Calculations on Pd on Si's site in diamond cubic Si [Fd-3m] (net spin 1 μB at charge +1 and 0 μB at charge 0) with hybrid DFT (HSE06) (remark: the spin is unsure; the carrier changes its orbital on the way; from an extrapolated curve; such barriers missed their lab check, and real ones can be far lower) yield a classical capture barrier from the configuration-coordinate curves (hole capture at charge 0) of 0.06 eV.
Calculations on I atom transfer from adsorbed MoI4 to the Si-terminated (112) surface of tetragonal MoSi2, leaving MoI3* with harmonic transition-state theory on r2SCAN+rVV10//rev-vdW-DF2 (remark: the same calculation in rev-vdW-DF2 missed its lab check on barriers; it probably has a faster way to split; no saddle, as the path falls straight to the products; further bonds break past the saddle) yield a log10 of the forward rate constant in s⁻¹ (200 °C) of 10.4, a log10 of the forward rate constant in s⁻¹ (300 °C) of 10.7, a log10 of the forward rate constant in s⁻¹ (400 °C) of 10.9, a log10 of the backward rate constant in s⁻¹ (300 °C, per site at unit coverages) of -6.3 and a log10 of the reaction probability per collision from the gas (300 °C) of 0.0.
With transition-state theory on rev-vdW-DF2//r2SCAN+rVV10, we obtain for (tert-butylimido)tris(dimethylamido)tantalum adsorbed on a full inhibitor layer of aniline (bound by aniline → C6H6N* + ½ H2; 2.0 per nm²) on W (110), bare (1.48 nm² cell, gas at 10 Pa) (remark: not checked against measurements; with estimated vibrations) a log10 of the equilibrium fractional coverage by the intact molecule, ignoring reactions (250 °C) of -7.6.
Calculations on the surface reaction CHCHCCH_ads → C2H2_ads + CHC_ads over Mo(110) with non-spin-polarized r2SCAN+rVV10//rev-vdW-DF2 (remark: the same calculation in rev-vdW-DF2 missed its lab check; these minima needn't be the lowest) yield a forward barrier from the local minimum just before the transition state of 0.307 eV and a reverse barrier from the local minimum just after the transition state of 0.282 eV.
With a collision-limit estimate on ωB97M(2)//PBE0-D3(BJ), we obtain for the gas-phase reaction La(tBu)Cl2 → LaCl2 + tBu (remark: not checked against measurements) a log10 of an upper bound on the high-pressure rate constant in s⁻¹ (200 °C) of -8.3, a log10 of an upper bound on the high-pressure rate constant in s⁻¹ (300 °C) of -3.5 and a log10 of an upper bound on the high-pressure rate constant in s⁻¹ (400 °C) of -0.1.
Calculations on interstitial W in h-BN [P63/mmc] with DD-RSH-CAM yield a distance from the W atom to its nearest neighbour, N (charge +3) of 2.24 Å, a distance from the W atom to its nearest neighbour, N (charge +2) of 2.25 Å, a distance from the W atom to its nearest neighbour, N (charge +1) of 2.26 Å, a distance from the W atom to its nearest neighbour, N (charge 0) of 2.28 Å and a distance from the W atom to its nearest neighbour, B (charge -1) of 2.22 Å.
With PBE0-D3(BJ), we obtain for gaseous Al(hfac)3 (hfac: hexafluoroacetylacetonato) a Al-O distance (centre to ligand) of 1.881 Å, an intrinsic atomic orbital charge on the central Al of 1.32 e and a Bader charge on the central Al of 2.60 e.
With RPBE on r2SCAN geometries, we obtain for a Cu dopant on a Ta site (CuTa) in tantalum monocarbide (TaC) [Fm-3m, #225] (rich limits set by the pure elements or spontaneous vacancies, ignoring other compounds) (remark: not checked against measurements) a solution energy (Ta-rich, Cu from bulk Cu) of 3.02 eV and a solution energy (C-rich, Cu from bulk Cu) of 2.60 eV.
With scalar-relativistic LDA, we obtain for an isolated pair of neutral Sb atoms (lowest electronic state found, relative to the separate atoms) (remark: not checked against measurements) an interaction energy (2.4 Å apart) of -4.191 eV.
With HSE06 ΔSCF on r2SCAN+rVV10 geometries, we obtain for an O atom (in a molecule with no bond to the surface; bonded to C) of intact adsorbed CF3COOH on amorphous SiO2 with 4.1 Si-CH3 per nm² (coverage 0.69 per nm²) (remark: not checked against measurements; one small patch, and a learned potential made the glass) a core-level O 1s binding-energy shift (relative to O bonded to C in gaseous CF3COOH) of -1.74 eV.
Calculations on the vacancy-vacancy pair (VO–VO) in beta-gallium(III) oxide [C2/m, #12] (on the O site with 3 Ga neighbours at a mean 1.91 Å and the O site with 3 Ga neighbours at a mean 1.87 Å, net spin 1 μB at charge +1 and 0 μB at charge 0, in a metastable form at charge 0) with hybrid DFT (HSE06) (remark: one charge is never the lowest (negative U); such values missed their lab check) yield a relaxation energy (charge +1, from the geometry of charge 0) of 1.14 eV, a Huang Rhys factor (charge +1, from the geometry of charge 0) of 42, an effective phonon energy (charge +1, along the +1/0 configuration coordinate) of 22 meV, a relaxation energy (charge 0, from the geometry of charge +1) of 1.12 eV, a Huang Rhys factor (charge 0, from the geometry of charge +1) of 40 and an effective phonon energy (charge 0, along the +1/0 configuration coordinate) of 23 meV.
Calculations on CF2 adsorbed on bare NiSi(010), in the setting Pnma, whose b is the shortest axis (coverage 0.89 per nm², reacted: split into CF (on Ni and Si) and F (on Si), 1 C-F bond opened) with r2SCAN+rVV10 (remark: not checked against measurements; the thin slab distorts; the surface is metastable, as it has a lower form; other products may be lower) yield a reactive adsorption energy from the gas (negative if exothermic) of -4.42 eV.
With transition-state theory on r2SCAN+rVV10, we obtain for the reaction CoCp2 → Co(C5H5)* + C5H5* (CoCp2 = bis(cyclopentadienyl)cobalt) at a full inhibitor layer of aniline (bound by aniline → C6H6N* + ½ H2; 2.0 per nm²), less one molecule per cell, on Co (0001), bare (1.47 nm² cell, gas at 10 Pa) (remark: not checked against measurements; from a constrained structure, not a true saddle; with estimated vibrations) a Arrhenius activation energy of the reaction from the adsorbed state (250 °C) of 0.23 eV, a log10 of the prefactor of the reaction from the adsorbed state in s⁻¹ (250 °C) of 11.2, a log10 of the rate constant of the reaction from the adsorbed state in s⁻¹ (250 °C) of 9.0, a log10 of the reverse rate constant in s⁻¹ (250 °C) of -3.7 and a log10 of the reaction probability per collision (250 °C) of 0.0.
With LAK on r2SCAN geometries, we obtain for an In atom (neighbours O at 2.07, 2.17, 2.18, 2.23, 2.26 and 2.35 Å; nearest metal Zn at 3.17 Å; 2.71 Å from the defect) at interstitial H (charge +1; as a hydroxyl; nearest metals In at 2.6 Å, In at 2.6 Å, In at 2.7 Å, Ga at 2.8 Å and In at 3.0 Å) in amorphous In-Ga-Zn oxide (In:Ga:Zn = 4:2:3) (remark: such values missed their lab check, which had only other elements; a learned potential made the glass; the sign means little, as η is near 1) a quadrupole coupling C_Q of ¹¹⁵In of 192 MHz and a field-gradient asymmetry η of 0.92.
With rev-vdW-DF2, we obtain for the surface reaction AlH(CH3)2Cl(ads) + Rh(CO)2(ads) → Al(CH3)2Cl(ads) + RhH(CO)2(ads) on Al/Rh-terminated RhAl(110) (remark: the saddle has no imaginary mode on a rigid slab; the barrier may be far too high, as the path may not begin at the reactant's lowest pose) a Al-H distance in the transition state (breaking bond) of 2.95 Å, a H-Rh distance in the transition state (forming bond) of 1.64 Å, a net Bader charge on the adsorbate in the transition state of -0.79 e and a zero-point correction to the forward barrier of 0.00 eV.
With r2SCAN ΔSCF, we obtain for an O atom (of a hydroxyl; neighbours Zn at 2.04 Å (which has 4 O), Zn at 2.12 Å (4 O), Zn at 2.21 Å (5 O); H at 0.972 Å; 0.97 Å from the defect) at interstitial H (charge -1; as a hydroxyl; nearest metals Zn at 2.4 Å, Zn at 2.6 Å, Zn at 2.7 Å, Zn at 2.7 Å and Zn at 2.9 Å) in amorphous In-Zn oxide (In:Zn = 1:1) (remark: a learned potential made the glass; it may ionize in a larger cell; metals trap two of the electrons, and in HSE06 such forms are almost never as stable as charge +1; includes a lasting rearrangement of the glass; without the cell's charged background, about 0.2 eV higher per unit of positive charge) a core-level O 1s binding-energy shift (relative to its element's mean in the defect-free film) of 1.78 eV.